compound, symmetry, method, result
BaAl2SnO6, #164, r2SCAN+rVV10, harmonic average of the effective mass of holes over crystal directions 2.913 m_e
Ba2Ca2Zn2Bi3As, #8, r2SCAN, harmonic average of the effective mass of holes over crystal directions 0.172 m_e; frequency of the highest optical mode at Γ in the computed cell 211.9 cm⁻¹; alloy formation enthalpy from the Cmc21 parent compounds BaCaZnBi2 and BaCaZnAs2 29.17 meV/atom